Formula	Space group	System	Theory	Remark	Result
RbZnGaF6	Imma	no spin	r2SCAN+U	-	density 4.14 g/cm³
LiCr2F6	P4_2/mmc	-	r2SCAN+U	the magnetic order is undecided	magnetic moment 0.00 μB/atom